Relaxed structures from a DFT study of Na on Zn's site at the Zn core of the 30° Shockley partial in ZnSe (F-43m)

They can include metastable forms and reference structures, such as a clean host or a free molecule. Learned potentials proposed many of the starting structures, and made any amorphous part.

The defect in the dipole's cell (NaSe288Zn287, charge -1), relaxed in r2SCAN:
576
Lattice="21.4935 -19.6491 0.9503 20.2659 19.6491 -1.1305 0 0 16.0278" pbc="T T T"
Se 11.015 9.374 -0.537
Zn 27.236 10.263 -0.523
Se 27.238 12.689 -0.486
Se 15.69 6.116 -0.379
Se 22.663 6.137 -0.351
Zn 24.954 6.979 -0.413
Se 17.989 9.387 -0.378
Se 24.935 9.416 -0.431
Zn 13.332 10.179 -0.439
Zn 20.301 10.211 -0.376
Se 13.358 12.657 -0.435
Se 20.315 12.663 -0.354
Zn 15.687 13.461 -0.363
Zn 22.632 13.5 -0.387
Zn 22.721 3.691 -0.269
Zn 17.999 6.929 -0.346
Se 22.667 15.945 -0.318
Zn 18.076 16.759 -0.27
Se 25.259 -0.4 -0.07
Zn 20.609 0.413 -0.084
Zn 27.5 0.477 -0.093
Zn 13.695 0.389 -0.033
Se 16.167 -3.693 0.146
Se 23.147 -3.629 0.094
Zn 18.453 -2.855 0.086
Zn 25.446 -2.858 0.123
Se 27.868 -6.952 0.249
Se 30.205 -3.631 0.232
Se 13.923 -6.969 0.329
Zn 30.182 -6.14 0.324
Zn 11.55 -2.866 0.287
Zn 9.295 -6.147 0.539
Se 9.274 -3.732 0.611
Zn 32.553 -2.923 0.575
Se 37.231 -3.723 0.661
Zn 4.727 -2.853 0.746
Se 39.688 -0.432 0.805
Se 4.807 -0.407 0.853
Se 32.767 -0.427 0.861
Zn 37.413 0.414 0.859
Zn 9.393 0.278 1.048
Zn 2.543 0.426 0.95
Se 37.582 2.856 1.059
Zn 5.121 3.678 1.193
Zn 33.078 3.793 1.203
Se 33.053 6.205 1.272
Zn 30.742 0.667 1.401
Se 9.819 2.76 1.365
Zn 7.515 6.894 1.399
Se 30.749 3.031 1.451
Se 12.167 6.044 1.534
Zn 28.409 7.034 1.458
Se 28.401 9.455 1.468
Zn 26.088 13.51 1.531
Zn 12.171 3.534 1.59
Se 26.128 6.163 1.587
Zn 14.477 6.884 1.611
Se 14.496 9.362 1.571
Se 21.465 9.397 1.625
Zn 16.813 10.183 1.622
Zn 23.772 10.231 1.58
Se 16.84 12.648 1.639
Se 23.774 12.67 1.607
Se 16.952 2.859 1.725
Se 23.898 2.865 1.744
Zn 19.248 3.673 1.746
Zn 26.159 3.729 1.661
Se 19.185 6.127 1.664
Zn 21.487 6.949 1.652
Zn 19.162 13.476 1.654
Se 19.21 15.932 1.725
Zn 21.54 16.776 1.699
Se 21.787 -0.405 1.937
Se 28.71 -0.41 1.937
Zn 17.144 0.408 1.918
Zn 24.064 0.419 1.917
Se 14.88 -0.425 1.972
Se 24.254 -16.777 2.106
Zn 19.645 -15.933 2.134
Se 26.646 -3.676 2.147
Se 19.613 -3.627 2.122
Zn 14.979 -2.872 2.136
Zn 21.924 -2.865 2.081
Se 19.707 -13.495 2.202
Se 26.661 -13.505 2.223
Zn 22.056 -12.683 2.23
Zn 17.363 -9.406 2.248
Se 24.358 -6.951 2.185
Se 17.388 -6.949 2.234
Zn 26.665 -6.161 2.236
Zn 19.692 -6.084 2.169
Zn 28.962 -2.902 2.193
Zn 15.116 -12.641 2.29
Se 29.03 -10.264 2.316
Zn 24.389 -9.434 2.268
Se 31.357 -6.957 2.348
Zn 12.756 -6.138 2.332
Se 12.706 -3.718 2.284
Se 22.149 -10.287 2.373
Se 15.044 -10.215 2.353
Zn 31.342 -9.45 2.4
Zn 10.454 -9.386 2.479
Se 10.447 -6.965 2.527
Zn 33.689 -6.186 2.514
Se 33.735 -3.704 2.581
Zn 8.137 -2.825 2.624
Se 5.83 -3.713 2.732
Zn 36.088 -2.905 2.668
Se 36.232 -0.439 2.848
Zn 40.857 0.417 2.819
Se 1.377 -0.419 2.946
Zn 6.018 0.366 2.862
Zn 33.991 0.463 2.883
Se 8.226 -0.467 2.975
Zn 36.481 3.724 3.071
Se 6.266 2.837 3.195
Se 34.151 2.888 3.184
Zn 31.906 7.026 3.293
Zn 8.664 3.501 3.381
Se 8.676 6.03 3.404
Se 29.583 6.232 3.449
Zn 29.551 3.826 3.47
Zn 10.988 6.872 3.515
Se 11.012 9.365 3.465
Zn 27.236 10.262 3.484
Se 27.237 12.687 3.521
Se 13.433 2.8 3.632
Se 15.687 6.109 3.624
Zn 24.954 6.978 3.595
Se 17.988 9.384 3.627
Se 24.934 9.415 3.577
Zn 13.33 10.175 3.565
Zn 20.3 10.21 3.63
Se 13.357 12.654 3.571
Zn 15.685 13.46 3.643
Zn 22.632 13.498 3.62
Se 27.331 2.887 3.67
Zn 15.723 3.643 3.702
Zn 22.721 3.69 3.74
Se 22.662 6.136 3.658
Zn 17.996 6.925 3.659
Se 20.314 12.662 3.652
Se 22.667 15.943 3.691
Zn 18.075 16.759 3.736
Se 20.437 2.862 3.764
Se 11.442 -0.51 3.856
Se 18.317 -0.39 3.947
Se 25.246 -0.427 3.937
Zn 20.604 0.412 3.924
Zn 27.487 0.461 3.913
Zn 13.651 0.324 3.978
Se 20.77 -16.785 4.129
Zn 23.119 -15.98 4.127
Se 23.117 -3.689 4.098
Zn 25.421 -2.892 4.126
Zn 18.432 -2.837 4.107
Se 23.196 -13.541 4.22
Zn 18.577 -12.652 4.207
Zn 25.512 -12.692 4.23
Se 18.567 -10.209 4.243
Zn 20.911 -9.422 4.235
Se 20.854 -6.952 4.179
Zn 23.165 -6.159 4.174
Zn 16.218 -6.128 4.225
Se 16.15 -3.681 4.155
Se 30.208 -3.628 4.241
Se 16.248 -13.488 4.28
Se 25.583 -10.226 4.268
Zn 27.89 -9.43 4.317
Se 13.911 -6.957 4.336
Se 27.872 -6.944 4.256
Zn 30.188 -6.135 4.332
Zn 11.566 -2.844 4.323
Zn 13.913 -9.387 4.356
Se 11.6 -10.202 4.476
Zn 9.289 -6.132 4.549
Se 9.272 -3.724 4.608
Zn 32.556 -2.916 4.582
Se 37.231 -3.723 4.667
Zn 4.728 -2.859 4.756
Se 39.686 -0.43 4.812
Se 4.81 -0.414 4.874
Se 32.768 -0.419 4.865
Zn 37.413 0.421 4.863
Zn 2.545 0.409 4.967
Se 37.583 2.865 5.065
Zn 5.118 3.67 5.189
Zn 33.083 3.799 5.208
Se 33.065 6.212 5.277
Zn 30.739 0.668 5.409
Se 9.901 2.765 5.437
Zn 7.521 6.901 5.378
Se 30.753 3.033 5.457
Se 12.188 6.088 5.539
Zn 28.408 7.031 5.466
Se 28.396 9.452 5.478
Zn 26.093 13.515 5.537
Zn 12.205 3.604 5.587
Se 26.127 6.157 5.595
Zn 14.499 6.904 5.615
Se 14.505 9.377 5.577
Se 21.465 9.398 5.632
Zn 16.821 10.19 5.627
Zn 23.771 10.234 5.586
Se 16.842 12.653 5.646
Se 23.778 12.675 5.614
Se 16.945 2.863 5.731
Zn 26.157 3.723 5.668
Se 19.182 6.127 5.671
Zn 21.484 6.949 5.659
Zn 19.164 13.477 5.661
Se 19.208 15.931 5.731
Zn 21.536 16.771 5.706
Zn 10.278 0.277 5.767
Se 23.896 2.856 5.751
Zn 19.243 3.672 5.752
Se 21.784 -0.421 5.94
Se 28.707 -0.411 5.943
Zn 17.14 0.415 5.937
Zn 24.061 0.409 5.922
Se 14.879 -0.426 5.991
Se 24.259 -16.794 6.126
Zn 19.648 -15.937 6.139
Se 19.624 -3.679 6.103
Zn 21.925 -2.879 6.087
Se 19.706 -13.491 6.212
Se 26.672 -13.514 6.231
Zn 22.041 -12.678 6.199
Zn 17.419 -9.392 6.246
Zn 24.372 -9.423 6.238
Se 24.354 -6.953 6.197
Se 17.382 -6.946 6.232
Zn 26.67 -6.165 6.245
Zn 19.693 -6.137 6.174
Se 26.638 -3.682 6.154
Zn 14.98 -2.868 6.158
Zn 28.956 -2.903 6.198
Zn 15.128 -12.636 6.295
Se 29.045 -10.262 6.325
Se 15.097 -10.207 6.334
Se 22.052 -10.224 6.253
Zn 12.753 -6.147 6.349
Se 12.711 -3.728 6.304
Zn 31.357 -9.452 6.41
Se 31.36 -6.958 6.355
Zn 10.447 -9.388 6.493
Se 10.443 -6.968 6.532
Zn 33.691 -6.184 6.52
Se 33.737 -3.701 6.587
Zn 8.167 -2.858 6.642
Se 5.845 -3.703 6.74
Zn 36.089 -2.902 6.674
Zn 40.853 0.422 6.826
Se 8.217 -0.441 6.902
Se 36.234 -0.435 6.853
Zn 5.984 0.435 6.872
Zn 33.992 0.465 6.889
Se 1.367 -0.425 6.954
Zn 36.482 3.724 7.081
Se 6.285 2.873 7.195
Se 34.152 2.89 7.19
Zn 31.911 7.029 7.298
Zn 8.678 3.615 7.37
Se 8.678 6.096 7.401
Zn 29.552 3.828 7.476
Se 29.588 6.234 7.454
Zn 11.007 6.881 7.531
Se 11.028 9.373 7.477
Zn 27.229 10.263 7.49
Se 27.234 12.688 7.529
Se 13.442 2.833 7.639
Se 15.688 6.12 7.636
Zn 24.951 6.975 7.601
Se 17.988 9.388 7.636
Se 24.929 9.413 7.583
Zn 13.342 10.181 7.575
Zn 20.301 10.211 7.637
Se 13.361 12.658 7.578
Zn 22.632 13.499 7.627
Se 27.333 2.888 7.676
Zn 15.74 3.658 7.716
Zn 22.719 3.685 7.745
Se 22.66 6.132 7.663
Zn 17.999 6.929 7.668
Se 20.314 12.663 7.659
Zn 15.689 13.463 7.65
Se 22.667 15.944 7.696
Zn 18.076 16.761 7.744
Se 20.435 2.855 7.768
Se 11.451 -0.462 7.937
Se 18.327 -0.415 7.945
Se 25.246 -0.428 7.945
Zn 20.607 0.404 7.93
Zn 27.487 0.461 7.921
Zn 13.692 0.392 7.982
Se 20.771 -16.778 8.136
Zn 23.114 -15.956 8.124
Se 23.116 -3.688 8.108
Zn 18.449 -2.867 8.099
Zn 25.422 -2.892 8.136
Se 23.186 -13.503 8.198
Zn 18.575 -12.658 8.227
Zn 25.52 -12.696 8.232
Se 25.547 -10.228 8.245
Zn 20.882 -9.401 8.222
Se 20.856 -6.944 8.192
Zn 23.171 -6.154 8.194
Zn 16.219 -6.133 8.24
Se 16.16 -3.691 8.161
Se 30.204 -3.631 8.245
Se 16.248 -13.487 8.289
Se 18.561 -10.212 8.255
Zn 13.944 -9.394 8.348
Zn 27.872 -9.443 8.314
Se 13.916 -6.965 8.343
Se 27.867 -6.954 8.264
Zn 30.185 -6.14 8.338
Zn 11.543 -2.862 8.301
Se 11.621 -10.199 8.474
Zn 9.289 -6.144 8.553
Se 9.27 -3.731 8.626
Zn 32.553 -2.917 8.587
Se 37.232 -3.721 8.674
Zn 4.729 -2.858 8.76
Se 39.687 -0.429 8.819
Se 4.811 -0.413 8.867
Se 32.768 -0.419 8.869
Zn 37.413 0.421 8.871
Zn 2.545 0.413 8.961
Zn 9.39 0.276 9.062
Se 37.583 2.866 9.073
Zn 5.13 3.668 9.206
Zn 33.083 3.799 9.216
Se 33.066 6.212 9.283
Zn 30.74 0.669 9.413
Se 9.82 2.758 9.383
Zn 7.527 6.889 9.411
Se 30.753 3.034 9.463
Zn 28.407 7.032 9.469
Se 28.394 9.453 9.478
Zn 26.086 13.511 9.547
Zn 12.172 3.534 9.606
Se 12.169 6.044 9.552
Se 26.126 6.158 9.599
Zn 14.478 6.885 9.628
Se 14.499 9.363 9.588
Se 21.464 9.396 9.639
Zn 16.815 10.184 9.637
Zn 23.769 10.23 9.594
Se 23.773 12.67 9.622
Se 16.951 2.86 9.736
Zn 26.156 3.724 9.674
Se 19.184 6.125 9.677
Zn 21.485 6.948 9.665
Se 16.841 12.649 9.654
Zn 19.163 13.477 9.668
Se 19.211 15.932 9.738
Zn 21.541 16.776 9.714
Se 23.896 2.856 9.757
Zn 19.247 3.671 9.758
Se 21.785 -0.421 9.949
Se 28.708 -0.411 9.949
Zn 17.141 0.409 9.925
Zn 24.061 0.409 9.931
Se 14.877 -0.423 9.986
Se 24.264 -16.792 10.111
Zn 19.648 -15.937 10.15
Se 19.625 -3.679 10.11
Zn 21.926 -2.879 10.102
Se 19.705 -13.49 10.226
Se 26.675 -13.516 10.235
Zn 22.039 -12.675 10.203
Se 22.052 -10.222 10.192
Zn 24.371 -9.421 10.241
Se 24.354 -6.951 10.209
Se 17.382 -6.946 10.243
Zn 19.694 -6.136 10.202
Se 26.638 -3.681 10.162
Zn 14.971 -2.869 10.152
Zn 28.957 -2.903 10.205
Zn 15.129 -12.637 10.31
Se 29.048 -10.269 10.321
Se 15.099 -10.208 10.34
Zn 17.421 -9.391 10.275
Zn 26.67 -6.163 10.253
Zn 12.749 -6.132 10.346
Se 12.699 -3.713 10.297
Zn 31.356 -9.449 10.412
Se 31.359 -6.956 10.361
Zn 10.445 -9.384 10.485
Se 10.442 -6.963 10.539
Zn 33.691 -6.184 10.526
Se 33.736 -3.701 10.592
Zn 8.135 -2.825 10.64
Se 5.829 -3.713 10.749
Zn 36.089 -2.903 10.68
Zn 40.858 0.418 10.833
Se 36.233 -0.437 10.858
Zn 6.017 0.366 10.879
Zn 33.992 0.465 10.895
Se 8.226 -0.467 10.991
Se 1.378 -0.419 10.96
Zn 36.481 3.725 11.092
Se 6.265 2.836 11.214
Se 34.151 2.889 11.197
Zn 31.905 7.026 11.303
Zn 8.663 3.501 11.398
Se 8.676 6.029 11.423
Zn 29.549 3.828 11.481
Se 29.582 6.233 11.458
Zn 10.988 6.872 11.532
Se 11.012 9.365 11.483
Zn 27.235 10.263 11.497
Se 27.237 12.687 11.536
Se 13.433 2.8 11.648
Se 15.687 6.109 11.64
Zn 24.953 6.978 11.607
Se 17.988 9.384 11.643
Se 24.934 9.415 11.59
Zn 13.33 10.176 11.581
Zn 20.3 10.21 11.644
Se 13.357 12.654 11.585
Zn 22.632 13.499 11.635
Se 27.331 2.887 11.682
Zn 15.723 3.642 11.716
Se 22.662 6.135 11.67
Zn 17.996 6.924 11.673
Se 20.314 12.662 11.667
Zn 15.685 13.46 11.656
Se 22.667 15.944 11.706
Se 20.437 2.861 11.775
Zn 22.721 3.689 11.752
Zn 18.076 16.759 11.75
Se 11.442 -0.51 11.872
Se 18.319 -0.394 11.944
Zn 20.606 0.411 11.936
Zn 27.488 0.462 11.928
Se 25.247 -0.427 11.952
Zn 13.651 0.323 11.995
Se 20.77 -16.784 12.142
Zn 23.119 -15.977 12.114
Se 23.117 -3.687 12.119
Zn 25.422 -2.891 12.147
Zn 18.434 -2.84 12.09
Se 23.196 -13.538 12.174
Zn 18.578 -12.651 12.248
Zn 25.512 -12.689 12.228
Se 25.584 -10.224 12.22
Zn 20.913 -9.419 12.212
Se 20.855 -6.949 12.204
Zn 23.166 -6.157 12.214
Se 16.151 -3.683 12.16
Se 16.249 -13.487 12.301
Se 18.569 -10.208 12.269
Zn 13.911 -9.387 12.336
Zn 27.891 -9.429 12.303
Se 13.909 -6.958 12.341
Se 27.872 -6.943 12.269
Zn 16.217 -6.129 12.254
Zn 30.188 -6.135 12.345
Se 30.207 -3.628 12.251
Zn 11.565 -2.843 12.342
Se 11.598 -10.202 12.47
Zn 9.289 -6.131 12.565
Se 9.272 -3.723 12.624
Zn 32.555 -2.919 12.593
Se 37.231 -3.723 12.68
Zn 4.727 -2.854 12.772
Se 39.688 -0.432 12.825
Se 4.807 -0.408 12.891
Se 32.766 -0.423 12.873
Zn 37.413 0.415 12.875
Zn 2.543 0.424 12.98
Se 37.582 2.856 13.079
Zn 5.108 3.682 13.2
Zn 33.079 3.795 13.222
Se 33.052 6.206 13.288
Zn 30.741 0.669 13.417
Zn 7.508 6.908 13.389
Se 9.899 2.767 13.454
Se 30.748 3.033 13.468
Zn 28.409 7.033 13.477
Se 28.399 9.453 13.488
Zn 12.204 3.605 13.603
Se 12.186 6.088 13.556
Se 26.128 6.162 13.607
Zn 14.498 6.903 13.631
Se 14.503 9.376 13.593
Se 21.466 9.399 13.646
Zn 16.819 10.19 13.643
Zn 23.773 10.235 13.601
Se 23.779 12.676 13.629
Zn 26.094 13.517 13.552
Se 16.948 2.859 13.742
Zn 26.16 3.729 13.68
Se 19.183 6.127 13.684
Zn 21.485 6.95 13.672
Se 16.841 12.653 13.66
Zn 19.164 13.477 13.675
Se 19.209 15.932 13.745
Zn 21.537 16.777 13.72
Zn 10.277 0.279 13.783
Se 23.899 2.865 13.763
Zn 19.244 3.672 13.764
Zn 17.145 0.408 13.944
Zn 24.065 0.42 13.936
Se 14.882 -0.429 14.004
Se 21.788 -0.405 13.952
Se 28.711 -0.409 13.957
Se 24.247 -16.777 14.131
Se 22.149 -10.287 14.072
Se 19.613 -3.627 14.092
Zn 21.926 -2.864 14.109
Zn 19.646 -15.932 14.155
Se 19.708 -13.495 14.237
Se 26.656 -13.502 14.241
Zn 22.057 -12.683 14.173
Zn 24.387 -9.434 14.209
Se 24.358 -6.95 14.221
Se 17.387 -6.949 14.242
Zn 19.69 -6.079 14.204
Se 26.645 -3.676 14.169
Zn 14.989 -2.872 14.172
Zn 28.961 -2.901 14.211
Zn 15.116 -12.637 14.316
Se 29.029 -10.256 14.33
Se 15.044 -10.212 14.321
Zn 17.371 -9.405 14.279
Zn 26.665 -6.161 14.261
Se 12.718 -3.731 14.316
Zn 31.344 -9.452 14.422
Se 31.358 -6.958 14.369
Zn 12.759 -6.152 14.364
Zn 10.452 -9.389 14.499
Se 10.446 -6.969 14.544
Zn 33.689 -6.185 14.534
Se 33.735 -3.702 14.6
Zn 8.167 -2.856 14.659
Zn 36.089 -2.905 14.688
Se 5.845 -3.7 14.755
Zn 40.853 0.424 14.84
Se 8.215 -0.438 14.918
Se 36.232 -0.439 14.867
Zn 5.983 0.444 14.887
Zn 33.984 0.448 14.903
Se 1.369 -0.418 14.968
Zn 36.459 3.689 15.095
Se 6.276 2.883 15.208
Se 34.131 2.869 15.204
Zn 31.907 7.028 15.312
Zn 8.671 3.621 15.384
Se 8.667 6.102 15.415
Zn 29.556 3.832 15.489
Se 29.585 6.237 15.468
Zn 10.998 6.883 15.545
Se 13.444 2.831 15.653
Se 27.336 2.899 15.69
Zn 15.744 3.653 15.73
Se 20.437 2.863 15.781
Se 11.453 -0.465 15.951
Se 18.328 -0.402 15.96
Zn 23.109 -15.938 16.138
Se 20.769 -16.779 16.151
Se 23.17 -13.493 16.212
Zn 18.517 -12.678 16.243
Zn 25.498 -12.68 16.245
Na 20.868 -9.401 16.237
Se 20.857 -6.731 16.199
Zn 23.166 -6.096 16.207
Se 16.201 -13.536 16.304
Se 18.352 -10.292 16.277
Se 25.535 -10.215 16.258
Zn 27.856 -9.443 16.326
Zn 16.232 -6.14 16.253
Zn 13.937 -9.4 16.36
Se 11.611 -10.201 16.487
